DFT results

## Mg3HfTi2Ag6 [Cmmm]
HISS results
magnetization M: 0.27 μ_B/atom

## MnFe4Co4Ni [P4mm], +3% uniaxial strain along [110]
GAM results
magnetization M: 2.13 μ_B/atom

## Eu2H3Cl [P-3m1], +0.8% biaxial strain in the (0001) plane
PBEsol+SOC results
magnetization M: 2.32 μ_B/atom

## trigonal V2MoSe2Te4 [P3m1]
PBEsol+SOC results
magnetization M: 0.20 μ_B/atom

## MnNiSeS3 [Cm]
TASK results
magnetization M: 0.50 μ_B/atom

## tetragonal GdAgOS [P4/nmm], on the lattice of GdAgOSe
PBEsol+U+SOC results
magnetization M: 1.74 μ_B/atom

## NpSn3 [P4/mmm]
BEEF-vdW results
magnetization M: 0.00 μ_B/atom

## BaAg2IrF8 [P2/m], +3% biaxial strain in the (100) plane
HSE06 results
magnetization M: 0.08 μ_B/atom